Calculated properties

Within rev-vdW-DF2//r2SCAN+rVV10, the etch step (*Si)2(*SiH)SiH + H2O2(g) → (*Si)(*SiH)SiH(OH) + *Si(OH) (H2O2 breaking the Si-Si back bond) on (2×1)-reconstructed Si(100) carrying one H on every dimer atom (1.18 nm² cell) (remark: not checked against measurements) is found to have an adsorption energy E_ads prior to reaction, with negative values for exothermic adsorption of -0.27 eV and a reaction energy with the separated reactants as the zero of energy of -3.87 eV. The etch step (*NH)3SiF + H2O(g) → (*NH)2SiF(OH) + *NH2 (H2O breaking the Si-N back bond; NH in place of three of the site's O neighbours) on OH-terminated α-cristobalite SiO2(101) (4.9 single silanols/nm²) (1.63 nm² cell) was studied in RPBE//r2SCAN+rVV10 (remark: not checked against measurements), where its adsorption energy E_ads prior to reaction, with negative values for exothermic adsorption equals -0.37 eV, its reaction energy with the separated reactants as the zero of energy equals 0.62 eV and its E_rxn at the lowest-energy site found, separated reactants → product equals -0.05 eV.